| compound | case | functional | result |
|---|---|---|---|
| gaseous NI⁻ | quartet, in loosely held pieces, anion of: nitrogen monoiodide | ωB97X-D3(BJ) | Hirshfeld atomic charge of N -0.16 e; Hirshfeld atomic charge of I -0.84 e; Hirshfeld spin density on N 2.84; Hirshfeld spin density on I 0.16 |
| monoclinic P21/c phase of HfO2 with 3.12 cat.% Si and an uncompensated O-vacancy site fraction of 3.12% | stress-free, one quasi-random Hf31SiO62 cell | r²SCAN+rVV10 | average Bader charge of Si 0.91 e; average Bader charge of Hf 2.70 e; average Bader charge of O -1.37 e |